First-principles data

formula; space group; system; theory; result; lab value
orthorhombic BaGaSbO; Pmn2₁; no spin; DFT (r2SCAN); "density 5.49 g/cm³; cohesive energy 4.22 eV/atom"; -
RbKS; Pnma; -; r2SCAN+rVV10; "density 2.74 g/cm³; energy above competing phases -22 meV/atom; cohesive energy 2.88 eV/atom"; -
orthorhombic hafnium nitride bromide (HfNBr); Pmmn; -; r2SCAN+D4; "density 7.05 g/cm³; energy above competing phases 11 meV/atom"; -
orthorhombic YPaOs₂Ge₄; Immm; -; DFT (r2SCAN); "density 10.89 g/cm³; cohesive energy 5.81 eV/atom; states at Fermi level 0.514 per eV per atom"; -
tetragonal Re₂TcSi₂; I4/mmm; -; DFT (r2SCAN); "density 13.28 g/cm³; energy above competing phases 40 meV/atom; cohesive energy 6.39 eV/atom; states at Fermi level 0.30 per eV per atom"; -
costibite CoSbS; Pmn21; -; DFT (PBE); "density 6.83 g/cm³; energy above competing phases 12 meV/atom; cohesive energy 3.94 eV/atom; states at Fermi level 0.15 per eV per atom"; density 6.87 g/cm³ (marcasite type, 298 K, ordered, mineral costibite, X-ray density)
hexagonal boron nitride (BN); P-6m2; -; DFT (r2SCAN); "density 2.03 g/cm³; energy above competing phases 8 meV/atom; cohesive energy 6.86 eV/atom"; BN (phase not stated): density 2.18 g/cm³ (polycrystal, pyrolytic BN, zero porosity), cohesive energy 1299 kJ/mol (heats of formation)
CsKTeS2; Cmc21; -; r2SCAN+rVV10; "density 3.74 g/cm³; energy above competing phases 8 meV/atom; cohesive energy 3.08 eV/atom"; -
NaCrTiS4; Pm; -; r2SCAN+rVV10; "density 2.97 g/cm³; energy above competing phases 9 meV/atom; cohesive energy 4.53 eV/atom"; -
monoclinic Te₃I₂; C2/m; -; optB86b-vdW; density 5.67 g/cm³; -
tetragonal CaNiGeH; P4/nmm; -; DFT (r2SCAN); "density 4.67 g/cm³; energy above competing phases 30 meV/atom; cohesive energy 3.81 eV/atom; states at Fermi level 0.32 per eV per atom"; -
tetragonal Tl₂SrI₄; I4/mmm; -; r2SCAN+rVV10; "density 6.04 g/cm³; energy above competing phases 58 meV/atom; cohesive energy 2.98 eV/atom"; -